Calculated properties

Calculations on ilmenite-type CdSnO3 with GGA-PBEsol yield an E_form of -1.52 eV per atom.